At the r2SCAN+rVV10 level, the (100) face of IrAsTe [#198] shows a surface energy γ of 1.4 J/m2. At the r²SCAN level, the (111) face of NiP (nickel monophosphide) [#61] (NM calculation) shows a surface energy γ of 1.3 J/m2. At the GGA-PBEsol level, the (10-14) face of terbium thorium selenide TbThSe2 [#166] shows a surface energy γ of 0.7 J/m2. According to r2SCAN+rVV10, the (11-21) face of KGaAl2SnP4 [#156] (remark: may be polar) has a surface energy γ of 0.9 J/m2. At the r²SCAN level, the (01-12) face of calcium scandium oxide Ca3Sc4O8 [#166] shows a surface energy γ of 0.9 J/m2. At the r²SCAN level, the (11-24) face of YGeAsO6 [#163] shows a surface energy γ of 1.2 J/m2. According to r²SCAN, the (102) face of Ir2Al3 intermetallic [#116] has a surface energy γ of 1.5 J/m2. At the r²SCAN level, the (20-23) face of lanthanum nickel phosphide LaNiP [#194] (NM calculation) shows a surface energy γ of 1.3 J/m2. At the r2SCAN+rVV10 level, the (0001) face of ZnGaAl2 intermetallic [#166] shows a surface energy γ of 0.7 J/m2. At the r²SCAN level, the (100) surface of RbCuGeS3 [P4cc] shows a surface energy γ of 0.2 J/m2. According to r²SCAN, the (131) face of calcium lutetium tantalum nitride CaLuTaN3 [#12] has a surface energy γ of 1.1 J/m2. At the r²SCAN level, the (101) surface of CaPt2Be2 [I4/mmm] shows a surface energy γ of 1.3 J/m2. According to r²SCAN, the (110) surface of Sc2NbB5 [Pmma] has a surface energy γ of 2.8 J/m2. According to GGA-PBEsol, the (110) face of Heusler Cu2HfAl has a surface energy γ of 2.0 J/m2. At the r2SCAN+rVV10 level, the (100) face of Sr6BiS2ClF10 [#107] shows a surface energy γ of 0.7 J/m2. At the r²SCAN level, the (010) face of magnesium zinc beryllium sulfide MgZn5Be4S10 [#8] shows a surface energy γ of 0.5 J/m2. According to r2SCAN+rVV10, the (10-1) face of sodium indium aluminum germanide Na2InAlGe4 [#9] (remark: may be polar) has a surface energy γ of 0.8 J/m2. At the r²SCAN level, the (211) face of Be2SnGeP4 [#82] (remark: may be polar) shows a surface energy γ of 1.2 J/m2. According to r²SCAN, the (20-25) face of Y2MnCo3 intermetallic [#166] has a surface energy γ of 1.4 J/m2. According to r²SCAN, the (010) face of iron platinum antimonide FePtSb6 [#12] (NM calculation) (remark: may be polar) has a surface energy γ of 0.9 J/m2. At the r²SCAN level, the (20-21) face of Sc3Os3Ge2Si [#189] shows a surface energy γ of 2.3 J/m2. At the r2SCAN+rVV10 level, the (11-20) face of titanium nickel antimonide TiNiSb [#186] (NM calculation) shows a surface energy γ of 1.6 J/m2. At the r²SCAN level, the (01-11) face of cesium rubidium oxide Cs14Rb4O7 [#147] (remark: perhaps lowered by a distortion) shows a surface energy γ of 0.1 J/m2. At the r2SCAN+rVV10 level, the (001) face of (B3P4H16)(BF4) [#1] shows a surface energy γ of 0.2 J/m2.